Computed values

According to r2SCAN on r2SCAN+rVV10 geometries, a surface Ru atom (bonded to H and 9 Ru; 1.2 Å below the adsorbate-free surface's top heavy atom; one of 2 alike) beside reacted SiH3 (split into SiH2 (on O and Ru) and H (on Ru)) on Ru(0001), with a quarter layer of O in hcp hollows (2×2) (coverage 0.99 per nm²) (remark: other products may be lower) has a Ru Bader charge (ground state) of 0.05 e, a Bader charge of Ru with the core hole (hole charge included) of -0.24 e and a difference between the highest and lowest initial-state Ru 3d5/2 shifts of like atoms of 0.16 eV.